Simulation summary

r²SCAN on r²SCAN+rVV10 geometries gives a slab model of the monoclinic Hf$_{0.5}$Zr$_{0.5}$O$_{2}$ (001) surface (P21/c, free-standing, 6 cation layers) (Hf and Zr in alternate planes, 2×1 cell, bare, doped with 2 N for O and 1 O vacancy per 53 Å² cell, dopants in the outermost cation layer at the face with the lower vacuum level before doping) (remark: the same calculation in r2SCAN+rVV10 missed its lab check; the doped film is only metastable with the dopants in the middle) a segregation energy from the film's middle (negative if favorable) of -0.632 eV per N. r²SCAN+rVV10 predicts that a freestanding (101)-oriented tetragonal ZrO$_{2}$ (P42/nmc) thin film with a thickness of 6 cation layers (indexed on a 3.6 × 3.6 × 5.2 Å cell, bare, doped with 1 N for O and 1 F for O per 45 Å² cell, dopants in the second cation layer) (remark: this method missed its lab check) has a segregation energy from the film's middle (negative if favorable) of -0.134 eV per N.